DFT results

crystal  symmetry  system  functional  remark  result
cubic Y2O3  Ia-3, #206  Hf_Y, charge -1, on the Y site with 6 O at 2.25 to 2.33 Å, atom: Hf with 6 O at 2.08 to 2.76 Å, part of the defect  HSE06 ΔSCF on r2SCAN geometries  such values missed their lab check, which had only other elements; the frozen core may make Hf's shifts 10 to 20% too large  ΔEB(Hf 4f) relative to Hf_Y (q = +1) -1.75 eV
HfO2 layer on the (001) surface of silicon  -  Hf atom (bonded to 5 O at 1.96 to 2.17 Å and 1 Si at 3.08 Å; 1.9 Å from the defect's centre; 2.1 Å into the amorphous HfO2 from the interface) at an O vacancy (charge 0; 1.0 Å into the amorphous HfO2 from the interface) in a stack  HSE06 ΔSCF  atoms' shifts narrowly missed their lab check; one small model of the interface; the frozen core made Hf's shifts 21% too large in test molecules  Hf 4f chemical shift relative to the same atom in the absence of the defect 0.09 eV
monoclinic ZrO2  P2_1/c, #14  O_i–Hf_Zr, charge +2, atom: Hf with 7 O at 2.03 to 2.27 Å, part of the defect  r2SCAN ΔSCF  such values missed their lab check, which had only other elements; the frozen core may make Hf's shifts 10 to 20% too large  ΔEB(Hf 4f) relative to Hf_Zr (q = 0) 0.54 eV; initial-state contribution to the Hf 4f core-level shift relative to substitutional Hf on the Zr site in charge state 0 0.54 eV; Hf 4f XPS shift due to final-state effects (referenced to hafnium substituting for zirconium in the 0 charge state) 0.00 eV
amorphous HfO2 on amorphous InGa3Zn2O8  -  Hf atom (bonded to 5 O at 1.99 to 2.15 Å; 2.0 Å from the defect's centre; 0.6 Å into the amorphous HfO2 from the interface) at an O vacancy (charge 0; 2.0 Å into the amorphous HfO2 from the interface) in a stack  HSE06 ΔSCF  atoms' shifts narrowly missed their lab check; one small model of the interface; this charge may be bound only by the small cell; the frozen core made Hf's shifts 21% too large in test molecules  hafnium 4f binding energy minus its average over the interior of the amorphous HfO2 lacking the defect -1.08 eV